Simulation summary

At the PET-OMAD-S (machine-learned potential) level, triclinic Li2ScGaSe2Te2 (space group P1) shows an enthalpy of formation of -0.92 eV per atom.
According to GGA-PBEsol, orthorhombic Ba2Co3P3 (space group Immm) has an enthalpy of formation of -0.62 eV per atom.
According to GGA-PBEsol, Pb3SnO (space group Pm-3m) has an enthalpy of formation of -0.34 eV per atom.
According to mBEEF, orthorhombic TlNaBi2Ti4O12 (space group Amm2) (remark: doubtful: it includes the strain energy of another functional's geometry) has an enthalpy of formation of -2.53 eV per atom.
At the SevenNet-0+D3(BJ) (machine-learned potential) level, WMoSe4 (space group P-6m2) (P-6m2 order with 50% unlike pairs) shows an enthalpy of formation of -0.70 eV per atom.
According to PET-OMat-S (machine-learned potential), orthorhombic Mg4NiRhFe2Sb4 (space group I222) has an enthalpy of formation of -0.27 eV per atom.
According to TM, rhombohedral Pb3ZnS4 (space group R-3m) (remark: doubtful: it includes the strain energy of another functional's geometry) has an enthalpy of formation of -0.54 eV per atom.
At the GGA-PBEsol level, triclinic Au2C3S3 (space group P-1) shows an enthalpy of formation of 0.12 eV per atom.
At the AM05 level, tetragonal Sc5PdGa4 (space group P4/mmm) (remark: doubtful: it includes the strain energy of another functional's geometry) shows an enthalpy of formation of -0.69 eV per atom.
According to r²SCAN-L, trigonal Ti3ZrBi2P2 (space group P-3m1) (P3m1 configuration, 4% heteroatomic pairs) (remark: doubtful: it includes the strain energy of another functional's geometry) has an enthalpy of formation of -0.83 eV per atom.
At the PET-MAD-S 1.6 (machine-learned potential) level, orthorhombic Ru6Al5Pb (space group Cmmm) shows an enthalpy of formation of -0.46 eV per atom.
According to HSE, monoclinic In2Ga2Bi2AsSb (space group C2) (remark: doubtful: it includes the strain energy of another functional's geometry) has an enthalpy of formation of -0.16 eV per atom.